DFT results

With PET-MAD-S 1.6 (machine-learned potential), we obtain for Zn$_{3}$Cd$_{3}$C$_{2}$Se$_{2}$ [Cmm2, no. 35] a lowest zone-centre optic mode frequency (negative when imaginary) of -30.25 cm^-1.
Calculations on In$_{5}$P$_{2}$As$_{3}$ [Imm2, no. 44] (under biaxial strain of -1% in the (010) plane) with DFT (PBE) yield a lowest zone-centre optic mode frequency (negative when imaginary) of 45.11 cm^-1.
Calculations on Ca$_{2}$H$_{2}$ClBr [P4mm, no. 99] with optB88-vdW yield a lowest zone-centre optic mode frequency (negative when imaginary) of 109.9 cm^-1.
Calculations on Ga$_{5}$P$_{3}$Sb$_{2}$ [R3m, no. 160] with PET-MAD-S 1.6+D3(BJ) (machine-learned potential) yield a lowest zone-centre optic mode frequency (negative when imaginary) of 39.48 cm^-1.
With MACE-MPA-0 (machine-learned potential), we obtain for GaIn$_{5}$As$_{6}$ [P-4m2, no. 115] (under 0.5 GPa) a lowest zone-centre optic mode frequency (negative when imaginary) of 39.25 cm^-1.
With GFN1-xTB (tight binding), we obtain for HfSi$_{5}$C$_{6}$ [Pm, no. 6] a lowest zone-centre optic mode frequency (negative when imaginary) of 86.22 cm^-1.
With PET-OMAD-S (machine-learned potential), we obtain for Bi$_{2}$Cd$_{3}$Pd$_{3}$ [Pm, no. 6] a lowest zone-centre optic mode frequency (negative when imaginary) of 36.33 cm^-1.
Calculations on ScGa2Al3N6 [P3m1] with MACE-MPA-0 (machine-learned potential) yield a lowest zone-centre optic mode frequency (negative when imaginary) of 67.75 cm^-1.
With MACE-MPA-0 (machine-learned potential), we obtain for TiHfSr$_{2}$O$_{6}$ [I4/m, no. 87] a lowest zone-centre optic mode frequency (negative when imaginary) of -39.67 cm^-1.
With PBE+D3(BJ), we obtain for trigonal Te [P3$_{1}$21, no. 152] a lowest zone-centre optic mode frequency (negative when imaginary) of 82.94 cm^-1.
Calculations on SrSn2As2 [R-3m] with DFT (PBEsol) yield a lowest zone-centre optic mode frequency (negative when imaginary) of 64.37 cm^-1.
With DFT (r2SCAN), we obtain for ZrCo3B2 [P6/mmm] (-1% uniaxial strain along [11-20]) a lowest zone-centre optic mode frequency (negative when imaginary) of 142.1 cm^-1.
Calculations on NbP [I4$_{1}$md, no. 109] (-1% strain applied along the [110] axis) with WC yield a lowest zone-centre optic mode frequency (negative when imaginary) of 185.8 cm^-1.
With SevenNet-l3i5 (machine-learned potential), we obtain for In$_{2}$AsSb [P-4m2, no. 115] (under 3 GPa) a lowest zone-centre optic mode frequency (negative when imaginary) of 26.68 cm^-1.
With DFT (PBEsol), we obtain for AlGaAsSb [Pmm2, no. 25] a lowest zone-centre optic mode frequency (negative when imaginary) of 62.77 cm^-1.
With PET-OMat-S (machine-learned potential), we obtain for CoMnB$_{2}$ [Pmn2$_{1}$, no. 31] a lowest zone-centre optic mode frequency (negative when imaginary) of 200.9 cm^-1.
Calculations on In$_{4}$BSb$_{5}$ [Cm, no. 8] with PET-OMat-S (machine-learned potential) yield a lowest zone-centre optic mode frequency (negative when imaginary) of 33.34 cm^-1.
With PET-OMat-S (machine-learned potential), we obtain for MnPtO$_{4}$ [Cmmm, no. 65] a lowest zone-centre optic mode frequency (negative when imaginary) of -70.05 cm^-1.
Calculations on HfSiO$_{4}$ [P-4m2, no. 115] with SevenNet-l3i5 (machine-learned potential) yield a lowest zone-centre optic mode frequency (negative when imaginary) of -106.0 cm^-1.
Calculations on AlPS4 [I222] (+0.8% biaxial strain in the (001) plane) with MACE-MPA-0+D3(BJ) (machine-learned potential) (remark: doubtful: it relaxed to a cell whose proportions differ from the given one's by over 8%) yield a lowest zone-centre optic mode frequency (negative when imaginary) of 62.67 cm^-1.
Calculations on MgSrGe [F-43m, no. 216] with SevenNet-l3i5 (machine-learned potential) yield a lowest zone-centre optic mode frequency (negative when imaginary) of 155.9 cm^-1.
Calculations on Ni$_{3}$PbS$_{4}$ [Pmmm, no. 47] with DFT (PBEsol) yield a lowest zone-centre optic mode frequency (negative when imaginary) of -76.09 cm^-1.
Calculations on TiHfO$_{4}$ [P2$_{1}$/c, no. 14] (+1% strain applied along the [100] axis) with PET-MAD-S 1.6 (machine-learned potential) yield a lowest zone-centre optic mode frequency (negative when imaginary) of -152.3 cm^-1.
Calculations on WTiAs$_{2}$ [Imm2, no. 44] ((010) biaxial strain, ε$_{∥}$ = +1%, ε$_{⊥}$ = 0) with PET-OMat-S (machine-learned potential) yield a lowest zone-centre optic mode frequency (negative when imaginary) of 135.0 cm^-1.
With GFN1-xTB (tight binding), we obtain for a sheet of TiSe2 (-3% biaxial strain in its plane) a lowest zone-centre optic mode frequency (negative when imaginary) of 145.6 cm^-1.
With MACE-MPA-0 (machine-learned potential), we obtain for ZnMgGeO$_{4}$ [Imma, no. 74] a lowest zone-centre optic mode frequency (negative when imaginary) of 89.24 cm^-1.
Calculations on TiPbO$_{3}$ [Amm2, no. 38] with DFT (PBE) yield a lowest zone-centre optic mode frequency (negative when imaginary) of 61.37 cm^-1.
Calculations on wurtzite GaP (+1% strain applied along the [1-100] axis) with DFT (PBEsol) yield a lowest zone-centre optic mode frequency (negative when imaginary) of 73.46 cm^-1.
With GFN1-xTB (tight binding), we obtain for Ge3Si5 [P3m1] (-1.5% biaxial strain in the (0001) plane) a lowest zone-centre optic mode frequency (negative when imaginary) of 52.64 cm^-1.
Calculations on ZrSiC$_{2}$ [P3m1, no. 156] with DFT (PBEsol) yield a lowest zone-centre optic mode frequency (negative when imaginary) of 20.12 cm^-1.
Calculations on Ge2Si3C3Sn2 [R3m] with MACE-MPA-0 (machine-learned potential) yield a lowest zone-centre optic mode frequency (negative when imaginary) of 44.53 cm^-1.
With MACE-MPA-0 (machine-learned potential), we obtain for Ru$_{2}$SrBaO$_{6}$ [Amm2, no. 38] a lowest zone-centre optic mode frequency (negative when imaginary) of 79.98 cm^-1.